DFT (LDA) gives the (001) face of PtS2 (Fd-3m) (film thickness 12.5 Å) an ionization potential of 5.8 eV.